DFT results

formula  space group  system  method  result
Ba2Rh3Ir2B4  Fmmm  wavelength: 633, thickness: 10  r2SCAN  plasma energy (minimum over polarisation directions) 2.64 eV; 633 nm reflectivity 46 %; plasmonic quality factor −ε1/ε2 at 633 nm 0.00; lightness in CIE L*a*b* colour space 73; a* (+ red, − green) -1; yellowness (b*) 5
PdAuAl4  P4/mmm  -  r2SCAN  plasma energy (minimum over polarisation directions) 7.89 eV; solar absorptance αs (flat surface) 22 %; plasmonic quality factor −ε1/ε2 at 633 nm 4.61; 633 nm reflectivity 89 %; visible light transmittance of a film 10 nm thick 70 %
Y3Ru2Ge3  Cmcm  wavelength: 633, thickness: 10  r2SCAN  plasma energy (minimum over polarisation directions) 1.80 eV; 633 nm reflectivity 44 %; plasmonic quality factor −ε1/ε2 at 633 nm 0.00; lightness in CIE L*a*b* colour space 72; a* (+ red, − green) 1; yellowness (b*) 0.00
Li2CuSi  F-43m  wavelength: 532, thickness: 10  PBEsol  plasma energy (minimum over polarisation directions) 7.01 eV; median-to-maximum ratio of the plasma frequencies along the three principal axes 1; width of the transparency window above the lowest plasmon 0.52 eV; 532 nm reflectivity 6 %; plasmonic quality factor −ε1/ε2 at 532 nm 0.00; lightness in CIE L*a*b* colour space 71
K3Au4Zn5  P-3m1  wavelength: 633, thickness: 10  r2SCAN+rVV10  plasma energy (minimum over polarisation directions) 1.84 eV; median-to-maximum ratio of the plasma frequencies along the three principal axes 1; 633 nm reflectivity 64 %; plasmonic quality factor −ε1/ε2 at 633 nm 2.24; lightness in CIE L*a*b* colour space 85; a* (+ red, − green) -3
TlTaS2  P63/mmc  -  r2SCAN  plasma energy (minimum over polarisation directions) 2.80 eV; solar absorptance αs (flat surface) 56 %; visible light transmittance of a film 200 nm thick 1 %
Mg3Ag12Hg3Ga2  R32  wavelength: 633, thickness: 10  PBEsol  plasma energy (minimum over polarisation directions) 3.81 eV; median-to-maximum ratio of the plasma frequencies along the three principal axes 0.92; 633 nm reflectivity 80 %; plasmonic quality factor −ε1/ε2 at 633 nm 1.26; lightness in CIE L*a*b* colour space 92; a* (+ red, − green) -1
AcAu2  P6/mmm  wavelength: 633, thickness: 10  PBE  plasma energy (minimum over polarisation directions) 4.23 eV; width of the transparency window above the lowest plasmon 0.00 eV; 633 nm reflectivity 76 %; plasmonic quality factor −ε1/ε2 at 633 nm 1.53; lightness in CIE L*a*b* colour space 87; a* (+ red, − green) -8